Computed values

Crystal	Symmetry	Case	Method	Computed energy band gap [eV]
tetragonal Mg2SnSiAs4	I-4	-	GLLB-SC	2.18
RbAlAsH	P63mc	on the lattice of RbAlPH	revTPSS	1.93
trigonal GeGaBiSe	P3m1	in the GeGaSbSe lattice	HSE06+D3(BJ)	0.35
Pb5SSe2Te2	R-3m	R-3m order with 43% unlike pairs	HSE06	0.95
trigonal TiVS2Se2	P-3m1	-	PBEsol+DMFT	0.00
Sn3Pb3STe5	Cm	-2.4% biaxial strain in the (001) plane	PBEsol	0.00
tetragonal Pb3Hf2S7	I4/mmm	-	HSE06	1.41
In4NAs3	P3m1	+1% uniaxial strain along [0001]	HSE06	0.00
monoclinic Na2AuCoO4	Pm	biaxial ε_∥ = +2%, (100) plane	MS1	2.17
Mg2HgCdSe4	P3m1	-	DD-PBE0	1.33
Zr2I5Cl	Amm2	-	rVV10	0.00
tetragonal CuAuSn	I4/mmm	biaxial ε_∥ = +3%, (001) plane	HSE12s	0.00